DFT results

O vacancy close to the GaN(11̄00)/SiO₂ interface, within a-SiO₂, 1.5 Å beyond interface 1, first shell of 2 Si
functional: HISS
remark: one site in one model; a metastable level in HSE06; a nearby site is lower; a lower state of another sort isn't counted; the same calculation in HSE06 missed its lab check
defect transition level (+1/0) above EV of GaN: 1.37 eV

N vacancy close to the GaN(0001)/Al₂O₃ interface, 0.9 Å deep in GaN, interface 2, N-face (0001̄) GaN/Al₂O₃
functional: HSE06
remark: one site in one model; includes a wider rearrangement of the stack; a lower state of another sort isn't counted; this method missed its lab check
defect transition level (+3/+1) above EV of GaN: 0.58 eV